Calculated properties

Q: What does DFT-r2SCAN give for RbErO$_2$ (R-3m)?
A: The energy offset between the first and second valence bands is 0.00 eV.